Ge(111) whose top-layer Ge atoms each carry one H, etch step I2(g) → I (on its neighbour I) + I (on the site's own Ge), with the surface's Ge-I parted (the first reaction of I2 near the Ge-Ge back bond of (*Ge)GeI3; once the site has reacted with 2 HI), 1.25 nm² surface cell; r2SCAN+rVV10; I-I distance at the transition state (a bond that the reaction breaks) 3.00 Å; lower bound on the transition state's imaginary frequency 96 cm-1